HSE06 hybrid DFT predicts that a Hg substitutional on Zr (Hg<sub>Zr</sub>) in monoclinic ZrO<sub>2</sub> (total spin moment of 1 μB in the -3 charge state and 0 μB in the -4 charge state) (remark: one charge is never the lowest (negative U); it has rearranged away from the named sites) has a transition level above valence band (-3/-4) of 3.77 eV and a transition level below conduction band (-3/-4) of 1.52 eV.
r2SCAN meta-GGA gives a complex of a C substitutional on Si and an Al substitutional on Si (C<sub>Si</sub>–Al<sub>Si</sub>) in beta-Si<sub>3</sub>N<sub>4</sub> (charge 0, C1 symmetry, local vibrational mode: the highest of 3) an isotope shift of the harmonic wavenumber (¹³C in place of ¹²C at the defect's C) of -32.6 cm-1 and an isotope shift of the harmonic wavenumber (¹⁵N in place of ¹⁴N at an N 1.36 Å from the defect's C) of -9.3 cm-1.
r2SCAN+rVV10 predicts that the reaction O-AlCl2* + NH3 → O-AlCl(NH2)* + HCl (co-reactant's ligand exchange; following O-H* + AlCl3 → O-AlCl2* + HCl; the grafted Al is bonded to one O and one OH of the surface) on silanol-terminated SiO<sub>2</sub>(101) in the α-cristobalite structure, α<sub>OH</sub> = 4.9 OH/nm² (single silanols only) (1.63 nm² slab cell) (remark: this method missed its lab check on barriers; a higher saddle may lie on the way; no saddle was found) has an activation barrier (from the adsorbed state) of 1.70 eV.
r2SCAN meta-GGA gives Al on Ga's site next to interstitial O in β-Ga2O3 (space group C2/m) (charge -2, on the Ga site with 6 O at 1.94 to 2.08 Å) a Bader charge of O (one atom 3.8 Å from the defect's centre) of -1.28 e, a Bader charge of O (one atom 3.9 Å from the defect's centre) of -1.40 e and a Bader charge of O (one atom 4.1 Å from the defect's centre) of -1.31 e.
LDA + Kubo-Greenwood on PBEsol geometries gives C randomly substituted for N in trigonal Ta<sub>2</sub>N (space group P-3m1) (c = 3.0/100 per lattice site, or 9% relative to N sites only, static ions, directional average) (remark: not checked against measurements; the extrapolation to zero broadening is over 20% unsure; unreliable and perhaps mostly an artifact, as the method gives even the perfect crystal a sizable resistivity) a residual resistivity of 2.9 μΩ cm and a residual resistivity per defect concentration of 0.96 μΩ cm per % of sites.
r2SCAN molecular dynamics predicts that one impact of a neutral 25 eV Ne atom on uncovered Cu(111) substrate (impact along the surface normal, target point offset 0.1 Å from the highest Cu, initial lateral distances 0.10 Å to top Cu and 1.36 Å to subsurface Cu (2.1 Å deep), substrate temperature 0 K, depths referenced to the highest host atom, positive inward) (remark: the pseudopotentials make the closest collision's repulsion too low; one trajectory, not a mean) has a kinetic energy of the projectile (at 30.9 fs) of 8.09 eV, a kinetic energy of the projectile (at 38.2 fs) of 8.29 eV and a kinetic energy of the projectile (at 45.5 fs) of 8.31 eV.
RPBE-D3//r2SCAN+rVV10 predicts that NH3 adsorbed on chlorinated α-Al2O3(0001), with 5.1 terminal Cl and 5.1 bridging OH per nm² (not dissociated, surface concentration 0.73E14 cm-2) (remark: not checked against measurements; at best metastable, as a reacted form is lower in r2SCAN+rVV10) has an adsorption energy (negative if bound) of -0.88 eV.
r2SCAN + Boltzmann transport with a constant relaxation time gives tetragonal YC<sub>2</sub> (space group I4/mmm) (cell and coordinates from the r²SCAN meta-GGA) (remark: this method missed its lab check on Hall coefficients for a constant mean free path) an ordinary weak-field Hall coefficient at 295 K (negative if electron-like) (field along a) of -2.57 ×10⁻¹⁰ m³/C, an ordinary weak-field Hall coefficient at 295 K (negative if electron-like) (field along c) of -1.50 ×10⁻¹⁰ m³/C and an ordinary weak-field Hall coefficient at 295 K (negative if electron-like) (averaged over directions) of -2.21 ×10⁻¹⁰ m³/C.
scalar-relativistic Hartree-Fock gives an isolated neutral Na–Kr atom pair (lowest state identified, atoms colliding head-on, vs. initial relative kinetic energy) (remark: not checked against measurements) a distance of closest approach (at 1 eV) of 2.327 Å, a distance of closest approach (at 3 eV) of 1.974 Å, a distance of closest approach (at 10 eV) of 1.621 Å, a distance of closest approach (at 30 eV) of 1.290 Å, a distance of closest approach (at 100 eV) of 0.933 Å and a distance of closest approach (at 300 eV) of 0.694 Å.
optB88-vdW//rev-vdW-DF2 predicts that the loss of one H atom from adsorbed AlH<sub>3</sub>F to the Ru(0001) surface, leaving AlH<sub>2</sub>F* and H* (remark: this method puts whole depositions too far uphill) has a reaction energy (each species adsorbed separately) of 0.03 eV.
r2SCAN on r2SCAN+rVV10 geometries predicts that a surface Zn atom (bonded to 3 F and O, and to Cl of the adsorbate; 1.4 Å below the adsorbate-free surface's top heavy atom; Zn-F 1.93 to 2.13 Å, Zn-O 2.05 Å, Zn-adsorbate Cl 2.30 Å) beside reacted HfCl4 (split into Cl3Hf (on F, O and Zn) and Cl (on Zn)) on fluorinated wurtzite ZnO(10-10), with 11.9 F per nm² (coverage 0.75 per nm²) (remark: the surface is metastable, as it has a lower form; other products may be lower) has a Bader charge of Zn (ground state) of 1.38 e and a Bader charge of Zn (with the core hole, counting its charge) of 1.96 e.
r2SCAN+rVV10 gives one W atom on free-standing monolayer 1H-WSe2 with O in place of one Se of the upper face (at the transition state for passing through) (remark: the top is a crossing of two electronic states) a height above the sheet's mid-plane of -2.98 Å, a Bader charge of W of 0.60 e, a Hirshfeld moment of W of 2.97 μB, a net spin moment of 4 μB, a shortest W-Se distance of 2.38 Å and a shortest W-W distance of 2.96 Å.